Simulation summary

[r²SCAN] filled skutterudite Fe₄YP₁₂, neutral P vacancy defect, P-rich: formation enthalpy = 2.54 eV
[r²SCAN] η-Mn3N2 [I4/mmm], dilute Si solute (remark: it replaces Mn; with a chemical potential of -0.29 eV for the replaced atom): solution energy referenced to the solute's elemental chemical potential = 0.74 eV
[r²SCAN+rVV10] Sm(NH₂SO₃)₃·2H₂O [P1̄, triclinic], (010) surface, outermost layer 3 H, subsurface NH₂O, from the bulk band edges (remark: 4f levels left out): ionisation energy = 7.26 eV
[r²SCAN with HSE06 band edges] barium lanthanum scandium oxide (BaLa₂Sc₂O₇) [P4₂/mnm, tetragonal], H interstitial defect, optimal growth conditions for forming the defect: E_f(q = +1, E_F = E_VBM) = -1.82 eV, E_f(q = -1, E_F = E_VBM) = 4.45 eV